Simulation summary

ordered ZnSe0.5S0.5 (space group P3m1, trigonal) (-1% uniaxial strain along [11-20]) was studied in PBEsol, where its length of lattice vector a equals 3.881 Å, its c-axis lattice parameter equals 12.77 Å, its crystallographic density Dx equals 4.855 g cm⁻³, its mean nearest-neighbour (NN) spacing equals 2.356 Å, its shortest Zn–neighbor distance in the first coordination shell equals 2.318 Å and its longest center-to-vertex distance in the Zn coordination polyhedron equals 2.444 Å.
Ba2Si (space group Fm-3m, cubic) (+1.5% biaxial strain in the (001) plane) was studied in PBE, where its atomic volume equals 44 Å3/atom.
B6N5P (space group Cm, monoclinic) was studied in LDA (remark: doubtful: it includes the strain energy of another functional's geometry), where its formation energy from the elements equals -1.1 eV/atom.
A sheet of GeSe was studied in LDA, where its average two-dimensional elastic modulus E2D equals 48.24 N/m.
beta-MoSi2 was studied in HSE06, where its calculated Eg (direct) equals 1.156 eV.
Within PET-OMat-S (machine-learned potential), TiCr4C5 (space group R-3m) (remark: without LO-TO splitting) is found to have a highest-frequency Γ mode without LO–TO splitting of 702 cm-1.
Co2HfSi2 (space group I4/mmm, tetragonal) (at 4 GPa) was studied in PBE, where its calculated band-gap energy equals 0.0 eV.
Within PBE, ordered Ge0.5Si4.5C (space group P3m1, trigonal) (+2.25% biaxial strain in the (0001) plane, other dimensions held) is found to have a DOS within ~0.4 eV of EF of 0.078 states/eV per atom, a ΔE vs. the undeformed cell of 10.60 meV per atom and a mean biaxial stress (tension positive) of 4.275 GPa.
Within PET-MAD-S 1.6 (machine-learned potential), Bi4Te2Se (space group R-3m, rhombohedral) is found to have a formation energy from the elements of -0.3 eV/atom.
Within r2SCAN+rVV10, 1T-VTe2 (space group P-3m1) is found to have a total magnetic moment per atom of 0.4 μ_B/atom.
Within PBEsol, a sheet of ZnHgBr4 (remark: without LO-TO splitting) is found to have a highest-frequency Γ mode without LO–TO splitting of 183 cm-1.
Within r2SCAN, Zr3Cu (space group Pm-3m, cubic) (-1% uniaxial strain along [111]) is found to have a length of lattice vector a of 4.299 Å, a crystallographic density Dx of 7.048 g cm⁻³, a mean nearest-neighbour (NN) spacing of 3.026 Å, a shortest Cu–neighbor distance in the first coordination shell of 3.026 Å, a longest center-to-vertex distance in the Cu coordination polyhedron of 3.054 Å and a strain averaged over the two transverse directions of 0.397 %.